Calculated properties

At the rev-vdW-DF2 level, AgAuBr4F24Nb4 [P-1, #2] shows a magnetic moment per atom of 0.00 μB/atom.

At the r2SCAN level, Ge2MgSr [Pnma, #62] shows a volumetric mass density of 4.45 g cm⁻³, a cohesive energy of the solid of 3.36 eV/atom and a total DOS at the Fermi energy of 0.141 per eV per atom.